formula & system & theory & remark & lg(k$_{fwd}$/s⁻¹) at 200 °C & lg(k$_{fwd}$/s⁻¹) at 300 °C & lg(k$_{fwd}$/s⁻¹) at 400 °C \\
\hline
reaction Ru(acac)2(CO)2* → Ru(acac)2(CO)* + CO* on Ru(0001) precovered with 7.5 H per nm² & 1.59 nm² cell, acac: acetylacetonate & harmonic transition-state theory on optB88-vdW//rev-vdW-DF2 & the same calculation in rev-vdW-DF2 missed its lab check on clean surfaces' barriers; may be too fast, as any rise to the separated fragments isn't counted & 11.1 & 11.4 & 11.7 \\